PET-MAD-S 1.6 (machine-learned potential) gives Hf2ZnSi (space group P21/m) a formation energy of -0.60 eV/atom. GGA-PBEsol predicts that monoclinic RbTlIn2Cl4 (space group No. 10) has a formation energy of -1.12 eV/atom. GGA-PBEsol gives rhombohedral CdZn4SeTe4 (space group No. 160) a formation energy of -0.42 eV/atom. GGA-PBEsol predicts that trigonal TiRhZn (space group No. 164) has a formation energy of -0.59 eV/atom. PET-OMat-S (machine-learned potential) predicts that tetragonal V3Cr2Ru (space group No. 123) has a formation energy of -0.21 eV/atom. PET-OMAD-S (machine-learned potential) gives monoclinic TaI3Br (space group No. 12) (remark: doubtful: it includes the strain energy of another functional's geometry) a formation energy of -0.71 eV/atom. rev-vdW-DF2 predicts that orthorhombic Nb5Ge (space group No. 65) (remark: doubtful: it includes the strain energy of another functional's geometry) has a formation energy of -0.16 eV/atom. GGA-PBEsol gives MgCN2 (space group P63/mmc) a formation energy of -0.66 eV/atom. Experiment gives MgCN2 (R-3m) a formation enthalpy of -60.3 kcal/mol (298 K).